Computed values

Formula & Symmetry & System & Method & Cleavage energy [J m-2] \\
\hline
monoclinic Hf₅S₆Se₄ & C2/m, no. 12 & sheet, 1-layer-thick film & PET-OMat-S+D3(BJ) (machine-learned potential) & 0.40 \\